{"compound": "bare NiSi(010), in the setting Pnma, whose b is the shortest axis", "system": "surface Ni atom (bonded to 5 Si, and to In of the adsorbate; 0.1 Å below the adsorbate-free surface's top heavy atom) beside intact adsorbed InMe3, coverage 0.89 per nm²", "method": "PBEsol ΔSCF on r2SCAN+rVV10 geometries", "remark": "its lab check passed, but had no case like this; the thin slab distorts; the surface is metastable, as it has a lower form; partly dissociated, with a bond stretched by over 18%; at best metastable, as a reacted form is lower", "core-level Ni 2p3/2 binding-energy shift (relative to the substrate's own line) [eV]": -0.54}